First-principles data

baddeleyite (zirconia), Te dopant on an O site, -1 charge state, spin-1/2, at the O site with 3 Zr neighbors at an average distance of 2.09 Å, near-C1 symmetry | DD-PBE0 on HSE06 geometries | net spin magnetization summed over all O sites 0.27 electrons | net spin magnetization summed over all Te sites 0.01 electrons | net spin magnetization summed over all Zr sites 0.72 electrons
amorphous multicomponent oxide with In, Ga and Zn cations in a mole ratio of 1:4:1, O atom (bonded to 3 Ga at 1.81 to 2.12 Å), defect-free, melt-quenched sample 6 | HSE06 on r2SCAN geometries (remark: such values missed their lab check; a learned potential made the glass) | nuclear quadrupole coupling constant C_Q of ¹⁷O 5.19 MHz